r²SCAN predicts that RhBiSb [P21/c] has a formation enthalpy of -0.34 eV/atom. r²SCAN gives orthorhombic SrAu3 [Pmmm] a formation enthalpy of -0.58 eV/atom. r2SCAN+rVV10 gives orthorhombic La3MgN [Cmmm] a formation enthalpy of -0.70 eV/atom. r²SCAN gives Nb2FeRu5B2 [P4/mbm] a formation enthalpy of -0.45 eV/atom. r²SCAN predicts that rhombohedral Ba3Rh7P2 [R-3m] has a formation enthalpy of -0.64 eV/atom. r²SCAN gives MnPd2Cu [Fm-3m] a formation enthalpy of -0.35 eV/atom. r2SCAN+U+rVV10 gives triclinic RbLi2MnCl6 [P1] a formation enthalpy of -1.75 eV/atom. r²SCAN predicts that CaAu8Bi3 [R3m] has a formation enthalpy of -0.20 eV/atom. r²SCAN gives monoclinic Mg8Pd2Ag [C2/m] a formation enthalpy of -0.33 eV/atom. r²SCAN gives monoclinic Ag2MgPdF6 [C2/m] a formation enthalpy of -2.02 eV/atom. r2SCAN+rVV10 gives LiTlHgS2 [C2/m] a formation enthalpy of -0.63 eV/atom. r²SCAN predicts that monoclinic CaEu2MoO6 [P2_1/c] has a formation enthalpy of -2.97 eV/atom.